tetragonal HoSe [I4/mmm, No. 139], under uniaxial strain of +2% in the [100] direction; PBEsol+SOC; computed bandgap energy: 0.0 eV
GaAl5As6 [Pmm2]; PBEsol+SOC; computed bandgap energy: 1.2 eV
Hf4MnRh3 [P4/mmm]; PET-OMAD-S (machine-learned potential); volume per atom: 16 Å3/atom
tetragonal AgAlO₂ [I-42d, No. 122]; DFT-r2SCAN; formation energy per atom: -2.1 eV atom⁻¹
tetragonal ordered In₀.₇₅Ga₀.₂₅As [I4/mmm, No. 139], +1.6% (001) biaxial strain, out-of-plane dimension fixed; DFT-r2SCAN; mean density of states in a window of roughly ±0.2 eV centred on EF: 0.558 states/eV per atom; strain energy: 6.107 meV per atom; average in-plane stress (tensile positive): 2.660 GPa
alpha-NbO₂, -0.5% (001) biaxial strain; DFT-r2SCAN; computed bandgap energy: 0.7 eV [measured: unstrained NbO2 (I41/a): band gap 0.88 eV]
tetragonal ordered Cd₀.₅Zn₀.₅S [P-4m2, No. 115]; DFT-PBEsol; computed bandgap energy: 1.4 eV
monoclinic Sr₃V₂O₈ [C2, No. 5], +0.8% (001) biaxial strain; DFT-r2SCAN (remark: doubtful); me*: 2.26 mₑ
cubic HfCrRuAl [F-43m, No. 216]; DFT-r2SCAN; net magnetization: 0.8 μB/atom
orthorhombic KAlO₂, -0.8% (001) biaxial strain; DFT-r2SCAN; low-frequency dielectric constant: 7
PbNbNO2 [P4/mmm]; HSEsol; computed bandgap energy: 0.7 eV
cubic Ta₃Sn [Pm-3n, No. 223], -1% (110) biaxial strain; DFT-r2SCAN; mean density of states in a window of roughly ±0.2 eV centred on EF: 1.022 states/eV per atom; strain energy: 2.327 meV per atom; average in-plane stress (tensile positive): -2.101 GPa
BaGaSiF [P4/nmm], on the lattice of BaAlSiF; DFT-HSE06 (remark: doubtful); mean density of states in a window of roughly ±0.2 eV centred on EF: 0.068 states/eV per atom
tetragonal EuOBr [P4/nmm, No. 129]; HSE06+D3(BJ) (remark: doubtful); computed bandgap energy: 2.2 eV
C6Al2Cl10N2S4 [P-1]; DFT (LDA) (remark: doubtful); hole effective mass (harmonic mean over directions): 2.575 mₑ
cubic MnAu₂Ga [Fm-3m, No. 225]; DFT-PBEsol; mean density of states in a window of roughly ±0.2 eV centred on EF: 0.400 states/eV per atom; average electron speed at the Fermi level: 7.915 10⁵ m/s; spin polarization near the Fermi level: -19.80 %; elastic stiffness c11: 134.1 GPa; elastic stiffness c12: 134.2 GPa; elastic stiffness c44: 50.25 GPa